Crystal & Space group & Case & Method & Remark & Result \\
\hline
bare r-TiO₂(110) (rutile phase) & - & surface Ti atom (bonded to 5 O, and to N of the adsorbate; 0.9 Å below the adsorbate-free surface's top heavy atom) beside reacted Hf(NMe2)4 (split into C6H18HfN3 (on O and Ti) and C2H6N (on Ti)), adsorbate coverage of 0.87 per nm² & r2SCAN on r2SCAN+rVV10 geometries & other products may be lower; less sure, as electrons probably drifted into a level that the hole pulls down & Bader charge of Ti (with the core hole, counting its charge) 2.01 e \\
water attack on cluster-modeled AlP (AlCl₂(H₂O)-PH₂) with Al-P bond rupture in aqueous solution & - & neat H₂O, hydrolytic route, 3 added explicit H₂O & PBE0-D3(BJ)/SMD//B3LYP-D4 & this method missed its lab check; includes the metal's uptake of water; the metal may hold too few waters & Gibbs energy of the reactant complex relative to the separated reactants (25 °C) -17.1 kJ/mol; Gibbs energy of the first transition state relative to the separated reactants (H transfer, 25 °C) 12.0 kJ/mol; Gibbs energy of the intermediate relative to the separated reactants (with the bond whole and no new group other than water on the metal, 25 °C) -51.9 kJ/mol; Gibbs energy of the second transition state relative to the separated reactants (Al-P breaks, 25 °C) -54.8 kJ/mol; Gibbs energy of the product complex relative to the separated reactants (25 °C) -83.4 kJ/mol \\
(101)-oriented alpha-cristobalite SiO₂ with a silanol number of 4.9 OH/nm2 (all single silanols) & - & reaction O-SiH2(NEt2)* + NH2 → O-SiH2(NEtCHMe)* + NH3 (hydrogen abstraction by a radical; following O-H* + SiH2(NEt2)2 → O-SiH2(NEt2)* + HNEt2; the grafted Si is bonded to one O of the surface), calculated in a cell of 1.63 square nanometers & transition-state theory on HSE06-D3(BJ)//r2SCAN+rVV10 & not checked against measurements; depends by tenths of an eV on whether the radical is hydrogen-bonded; depends on whether the radical takes a hydrogen bond & log10 of the rate constant of crossing the barrier in s⁻¹ (from the adsorbed state, 100 °C) 9.2; log10 of the rate constant of crossing the barrier in s⁻¹ (from the adsorbed state, 200 °C) 10.1 \\
V₂AlC (vanadium aluminum carbide) & P6₃/mmc & Nbᵢ diffusion & r2SCAN & - & magnetic moment of Nb (at the transition state) 0 μB; relaxation volume (at the transition state) 22.3 Å³; shortest Nb-Al distance (at the transition state) 2.42 Å; shortest Nb-V distance (at the transition state) 2.46 Å \\
gas-phase dissociative ionization e⁻ + SnEt2Cl → SnEtCl⁺ + C2H5 + 2 e⁻ & - & - & CCSD(T)//ωB97X-D3(BJ) & not checked against measurements & thermochemical threshold energy at 0 K 9.45 eV \\
amorphous In-Ga-Zn oxide (In:Ga:Zn = 1:3:2) & - & Zn atom (bonded to 3 O; to 4 O without the defect; 1.78 Å from the defect) at an O vacancy (charge 0; the missing O was bonded to 1 In, 1 Ga and 2 Zn; nearest metals In at 1.5 Å, Zn at 1.8 Å, Ga at 2.0 Å, Zn at 2.5 Å and Ga at 3.6 Å) & LAK on r2SCAN geometries & such values missed their lab check; a learned potential made the glass & quadrupole coupling C_Q of ⁶⁷Zn -13.3 MHz \\
N₂O* → N₂* + O* on Ru(0001) precovered with 9.8 O/nm² & - & 1.02 nm² of surface per periodic cell & rev-vdW-DF2 & the barrier may be too high, as the path starts above the reactants' lowest state & N-O distance in the transition state (breaking bond) 1.48 Å; magnitude of the transition state's imaginary frequency (rigid slab) 412 cm-1; net Bader charge on the adsorbate in the transition state -0.68 e; zero-point correction to the forward barrier -0.09 eV \\
reaction N2H4* → 2 NH2* on Mo(321) precovered with 1.2 PhEt per nm² & - & 1.67 nm² cell, PhEt: ethylbenzene & rev-vdW-DF2 & this method missed its lab check on clean surfaces' barriers; the clean surface's cell may differ in width & energy of the transition state less that on the clean surface, both relative to the gas 0.16 eV \\